DFT results

When HfMn6Sn6 (space group P6/mmm) is calculated with r²SCAN, the net magnetic moment is 1.1 μB/atom.

When a two-dimensional (2D) nanosheet of VS2 (vanadium disulfide) (on the lattice of NbS2) is calculated with PBEsol, the net magnetic moment is 0.3 μB/atom.

When Bh CoPt is calculated with PBEsol, the net magnetic moment is 1.1 μB/atom. Experiment gives CoPt (tetragonal, P4/mmm) a saturation moment per atom of 1.18 μB.

We ran r²SCAN on a two-dimensional (2D) nanosheet of GeCrTe3 and found that its net magnetic moment is 0.6 μB/atom.